formula & system & method & remark & result \\
\hline
amorphous TiO$_{2}$ film surface with an areal OH density of 4.1/nm² & MoO2Cl2 adsorbed on a full inhibitor layer of butylphosphonic acid (bound by BuPO3H2 + OH* → PC4H10O3* + H2O; 3.4 per nm²), lateral cell area 1.46 nm², under 10 Pa of gas & transition-state theory on r2SCAN+rVV10 & not checked against measurements; one patch of a glass that a learned potential made; with estimated vibrations & log10 of the fractional coverage of physisorbed or chemisorbed intact molecules in equilibrium with the gas at 400 °C, not counting reactions -8.8 \\
two-atom system of uncharged Cs and Au in free space & lowest-energy electronic solution found, head-on encounter, energy as E$_{CM}$ & scalar-relativistic r2SCAN & not checked against measurements & classical turning point at 1000 eV 0.780 Å; classical turning point at 3000 eV 0.573 Å \\